Calculated properties

At the r2SCAN meta-GGA level, an O vacancy near the interface of amorphous Al2O3 on amorphous SiO2 (3.1 Å into the amorphous SiO2 from interface 1, at a site bonded to 2 Si) (remark: one site in one model; shallow levels aren't counted; includes a wider rearrangement of the stack) shows a most stable defect charge state with the Fermi energy at the amorphous Al2O3 valence-band edge of 2 e and a stable charge state at the CBM of amorphous Al2O3 of 0.00 e.